DFT results

CsCaCO3F (P-6m2)
functional: SevenNet-0 (machine-learned potential)
single-crystal elastic constant C44: 17.13 GPa
polycrystalline Poisson's ratio ν (Hill average): 0.333
aggregate compressional wave velocity V_P: 4.438 km s⁻¹
v_t (polycrystal): 2.221 km s⁻¹
Debye temperature from elastic constants: 289.6 K

CaYSbS (R3m)
functional: PET-OMat-S (machine-learned potential)
single-crystal elastic constant C44: 38.97 GPa
polycrystalline Poisson's ratio ν (Hill average): 0.247
aggregate compressional wave velocity V_P: 4.604 km s⁻¹
v_t (polycrystal): 2.668 km s⁻¹
Debye temperature from elastic constants: 293.6 K

tetragonal Ta3Mo5 (#115)
functional: EAM (force field)
single-crystal elastic constant C44: 104.8 GPa
polycrystalline Poisson's ratio ν (Hill average): 0.317
aggregate compressional wave velocity V_P: 5.402 km s⁻¹
v_t (polycrystal): 2.797 km s⁻¹
Debye temperature from elastic constants: 367.2 K

SrMnCoP2 (I-4m2)
functional: PET-OMat-S (machine-learned potential)
single-crystal elastic constant C44: 42.90 GPa
polycrystalline Poisson's ratio ν (Hill average): 0.231
aggregate compressional wave velocity V_P: 5.164 km s⁻¹
v_t (polycrystal): 3.055 km s⁻¹
Debye temperature from elastic constants: 393.0 K